First-principles data

| crystal | case | functional | remark | reactive adsorption energy from the gas (negative if exothermic) [eV] |
|---|---|---|---|---|
| hexafluorobutadiene adsorbed on GaN(0001), with OH on three in four of the top Ga atoms and H2O on the rest | coverage 0.95 per nm², reacted: split into C4H2OF5 (with H2O from the surface, on O) and F (on Ga), 1 C-F bond opened | ωB97M-V//r2SCAN+rVV10 | not checked against measurements; the slab has an unscreened polarization field; the surface is metastable, as it has a lower form; other products may be lower | -2.92 |